(010) LaVOSe2 surface (#12), film 5.8 angstroms in thickness by DFT (r2SCAN) -> net magnetic moment 0.33 μB/atom
Al5InSb6 (#157) by DFT (r2SCAN) -> transverse speed of sound in a polycrystal 2.598 km/s, elastic Debye temperature 275.6 K
Ag3AuAl4S2Te6 (P1) by DFT (r2SCAN) (remark: doubtful: it includes the strain energy of another functional's geometry) -> formation energy -0.50 eV/atom
CaPtP (#194) by hybrid DFT (HSE06) -> theoretical band gap 0.00 eV
Ga4P3Sb (Amm2) by hybrid DFT (HSE06) -> theoretical widest gap near the Fermi level 0.883 eV, theoretical gap between filled and empty levels 0.883 eV
Ta2VO6 (P-31m), (11-20) surface, 5.2 Å film by TASK -> net magnetic moment 0.33 μB/atom
CdHgSSe (Cm), neutral Se vacancy (next to 3 Cd and 1 Hg), 32-atom cell, from the pure elements by DFT-PBEsol -> formation energy 1.99 eV
Zr3Hf2TiGe2P (#38) by optB86b-vdW -> density of states within about 0.4 eV of the Fermi level 0.451 states/eV per atom